Calculated properties

Within r2SCAN+rVV10, monoclinic HfO₂, space group P21/c, doped with europium (6.25% of cation sites) and containing 1.56% compensating oxygen vacancies (σ = 0, single SQS configuration, Hf₃₀Eu₂O₆₃) is found to have a Bader charge of Eu (average) of 2.21 e.